Calculated properties

tetragonal CaZnSn (space group No. 129); GGA-PBEsol; elastic stiffness coefficient c33 81.54 GPa; elastic stiffness coefficient c44 23.01 GPa; polarization-averaged intraband plasma energy 2.787 eV; Drude plasma frequency for light polarized in the basal plane 3.189 eV; Drude ħω_p (c-axis component) 1.723 eV; ⟨ρλ⟩ (orientational average) 35.48 10⁻¹⁶ Ω m²
tetragonal LaCuIrP₂ (space group No. 119); GGA-PBEsol; elastic stiffness coefficient c33 161.7 GPa; elastic stiffness coefficient c44 84.39 GPa; polarization-averaged intraband plasma energy 3.746 eV; Drude plasma frequency for light polarized in the basal plane 3.392 eV; Drude ħω_p (c-axis component) 4.370 eV; ⟨ρλ⟩ (orientational average) 17.68 10⁻¹⁶ Ω m²
tetragonal ordered K₁.₅Na₀.₅Se (space group No. 115); GGA-PBEsol; elastic stiffness coefficient c33 33.11 GPa; elastic stiffness coefficient c44 5.44 GPa; isotropic Poisson ratio (VRH) 0.322; longitudinal sound speed in the polycrystalline material 3.458 km s⁻¹; vt (polycrystal) 1.771 km s⁻¹; Debye temperature ΘD from the average sound velocity 181.8 K
Ti4GaSnN2 (space group P-6m2); GGA-PBEsol; elastic stiffness coefficient c33 290.8 GPa; elastic stiffness coefficient c44 115.4 GPa; isotropic Poisson ratio (VRH) 0.252; longitudinal sound speed in the polycrystalline material 6.837 km s⁻¹; vt (polycrystal) 3.936 km s⁻¹; Debye temperature ΘD from the average sound velocity 548.9 K